the gas-phase dissociation VO2Br → VOBr + O; B2GP-PLYP-D3(BJ)//ωB97X-D3(BJ) (remark: not checked against measurements); bond dissociation energy at 0 K: 6.14 eV
a-InGaZnO4 cooled at a rate of 3 × 10¹² K/s, Zn atom (bonded to 5 O at 1.95 to 2.38 Å), melt-quench model no. 2, without defects; r2SCAN meta-GGA (remark: such values missed their lab check; a learned potential made the glass); quadrupole coupling C_Q of ⁶⁷Zn: -26.0 MHz; field-gradient asymmetry η: 0.32